Computed values

Within RPBE, S substituting for Co at the Σ5 (310)[001] symmetric tilt grain boundary in fluorite CoSi2 (areal solute density 1.12 atoms/nm²) (remark: not checked against measurements; a lower structure may exist; a lower, rearranged form isn't counted) is found to have a minimum E_seg with respect to an equivalent bulk CoSi2 site (negative if bound) of -0.43 eV.